When a regular Si-Si bond with added 2 H near the interface of SiO2 on relaxed Si0.25Ge0.75(001) (d_int = 0.7 Å (in Si0.25Ge0.75, from interface #2)) is calculated with DFT-HSE06 (remark: one site in one model; one charge is only metastable; the passivant doesn't stay bonded at the defect; the defect moves or rebonds away from this site; this method missed its lab check), the Et − Ev (+2/+1), Si0.25Ge0.75 is -0.23 eV and the Et − Ev (+1/0), Si0.25Ge0.75 is -2.46 eV.